First-principles data

amorphous SiO₂ with 4.1 OH per 100 Å² of surface, Si2Cl6 adsorbed on a full inhibitor layer of (dimethylamino)trimethylsilane (bound by SiMe3(NMe2) + H* → SiC3H9* + C2H7N; 2.8 per nm²), surface cell area 1.45 nm²; transition-state theory on HSE06-D3(BJ)//r²SCAN+rVV10 (remark: not checked against measurements; one patch of a glass that a learned potential made; the slab has a lower form; with estimated vibrations); log10 of the rate constant of molecular desorption in s⁻¹ (250 °C): 12.1
amorphous Si₃N₄ with 4.3×10¹⁴ cm⁻² NH₂ and 4.3×10¹⁴ cm⁻² NH, tricarbonyl(trimethylenemethane)ruthenium adsorbed on a full inhibitor layer of trichloro(propyl)silane (bound by Si(nPr)Cl3 + H* → SiC3H7Cl2* + HCl; 2.6 per nm²), less one molecule per cell,, surface cell area 1.16 nm²; transition-state theory on r²SCAN+rVV10 (remark: not checked against measurements; one patch of a glass that a learned potential made; the slab has a lower form; with estimated vibrations); log10 of the rate constant of molecular desorption in s⁻¹ (150 °C): 12.7
clean tungsten (110) surface, tetrakis(dimethylamido)zirconium adsorbed on a full inhibitor layer of acetylacetone (enol) (bound by Hacac → C5H7O2* + ½ H2; 2.7 per nm²), surface cell area 1.48 nm²; transition-state theory on rev-vdW-DF2//r²SCAN+rVV10 (remark: not checked against measurements; with estimated vibrations); log10 of the rate constant of molecular desorption in s⁻¹ (150 °C): 12.6
clean ruthenium (0001) surface, tetrakis(ethylmethylamido)hafnium adsorbed on a full inhibitor layer of 3-hexyne (bound by hexyne → C6H9* + ½ H2; 3.2 per nm²), surface cell area 1.57 nm²; transition-state theory on optB88-vdW//r²SCAN+rVV10 (remark: not checked against measurements; with estimated vibrations); log10 of the rate constant of molecular desorption in s⁻¹ (150 °C): 9.1; log10 of the rate constant of molecular desorption in s⁻¹ (250 °C): 11.3; log10 of the rate constant of molecular desorption in s⁻¹ (350 °C): 12.8
amorphous Al2O3 with 7.2 OH per nm², H2 adsorbed on a full inhibitor layer of CF3COOH (bound by CF3COOH + OH* → C2O2F3* + H2O; 3.6 per nm²), 1.11 nm² cell; transition-state theory on optB88-vdW//r²SCAN+rVV10 (remark: r2SCAN+rVV10 missed its lab check on layers' densities and losses; one patch of a glass that a learned potential made; the slab has a lower form); log10 of the rate constant of molecular desorption in s⁻¹ (150 °C): 12.9
bare Cu(111), tricarbonyl(trimethylenemethane)ruthenium adsorbed on a full inhibitor layer of methanethiol (bound by MeSH → CH3S* + ½ H2; 6.1 per nm²), 1.48 nm² cell; transition-state theory on optB88-vdW//r²SCAN+rVV10 (remark: not checked against measurements; with estimated vibrations); log10 of the rate constant of molecular desorption in s⁻¹ (150 °C): 10.8; log10 of the rate constant of molecular desorption in s⁻¹ (250 °C): 12.1; log10 of the rate constant of molecular desorption in s⁻¹ (350 °C): 13.0
H-terminated Si(100)-(2×1), one H per surface dimer atom, bis(ethylcyclopentadienyl)ruthenium adsorbed on a full inhibitor layer of butylphosphonic acid (bound by BuPO3H2 + H* → PC4H10O3* + H2; 5.1 per nm²), surface cell area 1.18 nm²; transition-state theory on optB88-vdW//r²SCAN+rVV10 (remark: not checked against measurements; with estimated vibrations); log10 of the rate constant of molecular desorption in s⁻¹ (150 °C): 9.6; log10 of the rate constant of molecular desorption in s⁻¹ (250 °C): 11.2; log10 of the rate constant of molecular desorption in s⁻¹ (350 °C): 12.3
amorphous HfO2 with 6.7 OH per nm², methoxo(methyl)bis(methylcyclopentadienyl)hafnium adsorbed on a full inhibitor layer of aniline (bound by aniline + OH* → C6H6N* + H2O; 4.2 per nm²), 1.19 nm² cell; transition-state theory on rev-vdW-DF2//r²SCAN+rVV10 (remark: not checked against measurements; one patch of a glass that a learned potential made; with estimated vibrations); log10 of the rate constant of molecular desorption in s⁻¹ (150 °C): 11.8
Co(0001) with 1 ML of H in fcc hollow sites, HfCl4 adsorbed, surface cell area 0.84 nm²; transition-state theory on rev-vdW-DF2//r²SCAN+rVV10 (remark: not checked against measurements; another reaction may be faster); log10 of the rate constant of molecular desorption in s⁻¹ (150 °C): 12.6
bare TiN(100), bis(tert-butylimido)bis(dimethylamido)molybdenum adsorbed on a full inhibitor layer of acetic acid (bound by AcOH → C2H3O2* + ½ H2; 5.6 per nm²), 1.78 nm² cell; transition-state theory on optB88-vdW//r²SCAN+rVV10 (remark: not checked against measurements; its electronic state is in doubt; with estimated vibrations); log10 of the rate constant of molecular desorption in s⁻¹ (150 °C): 11.2; log10 of the rate constant of molecular desorption in s⁻¹ (250 °C): 12.9
Cu2O(100) with 5.6 bridging OH per nm² (a model of copper's native oxide), H2 adsorbed on a full inhibitor layer of acetic acid (bound by AcOH + OH* → C2H3O2* + H2O; 5.6 per nm²), 1.43 nm² cell; transition-state theory on optB88-vdW//r²SCAN+rVV10 (remark: r2SCAN+rVV10 missed its lab check on layers' densities and losses; the reference surface relaxed to a lower form); log10 of the rate constant of molecular desorption in s⁻¹ (450 °C): 13.1
bare Mo(110), bis(tert-butylimido)bis(dimethylamido)molybdenum adsorbed on a full inhibitor layer of butanethiol (bound by BuSH → C4H9S* + ½ H2; 5.9 per nm²), less one molecule per cell,, 1.54 nm² cell; transition-state theory on optB88-vdW//r²SCAN+rVV10 (remark: not checked against measurements; its electronic state is in doubt; with estimated vibrations); log10 of the rate constant of molecular desorption in s⁻¹ (150 °C): 8.7; log10 of the rate constant of molecular desorption in s⁻¹ (250 °C): 10.9; log10 of the rate constant of molecular desorption in s⁻¹ (350 °C): 12.3
amorphous MoO3 with 4.1 OH per nm² (a model of molybdenum's native oxide), carrying the product of Mo(CO)6 → Mo(CO)5* + CO, H2 adsorbed, surface cell area 1.46 nm²; transition-state theory on r²SCAN+rVV10 (remark: not checked against measurements; one patch of a glass that a learned potential made; the precursor's own reaction is doubtful); log10 of the rate constant of molecular desorption in s⁻¹ (350 °C): 13.1; log10 of the rate constant of molecular desorption in s⁻¹ (450 °C): 13.1